Formula	Symmetry	Case	Method	Remark	Result
monoclinic O2Zr	#14	vacancy–Sc defect pair (V_O–Sc_Zr), charge 0, spin 1/2, on the O site with 3 Zr at a mean 2.09 Å, about C1 symmetry, nucleus: O with 4 Zr at 2.16 to 2.28 Å, 2.21 Å from the atom with the most spin	HSE06	-	isotropic hyperfine parameter a for ¹⁷O -5.29 MHz; electron–nuclear dipolar coupling constant T for ¹⁷O (A∥ = A_iso + 2T) -1.25 MHz; CQ(¹⁷O) -0.56 MHz; ηQ 0.78; atomic spin population (Voronoi partitioning) 0.009 electrons; s contribution to the site's PAW-sphere spin magnetisation 0.001 electrons
ordered Hf0.5Zr0.5O2	#7	Ti–C defect pair (Ti_Hf–C_O), polar orthorhombic phase, Hf and Zr in alternate (001) planes, charge -1, spin 1/2, on the O site with 2 Hf and 1 Zr at a mean 2.11 Å, about C1 symmetry, nucleus: O with 1 Hf at 2.02 Å, 1 Ti at 2.09 Å and 1 Zr at 2.14 Å, 2.67 Å from the atom with the most spin	r2SCAN on HSE06 geometries	this charge is never the stable one; in a test radical the isotropic part was over 25% off the all-electron value	isotropic hyperfine parameter a for ¹⁷O -13.2 MHz; electron–nuclear dipolar coupling constant T for ¹⁷O (A∥ = A_iso + 2T) -6.95 MHz